Crystal; Space group; Theory; Remark; Magnetization M [μB per atom]
Ni₃Na₄F₁₂; R-3, No. 148; r2SCAN+U; the magnetic order is undecided; 0.2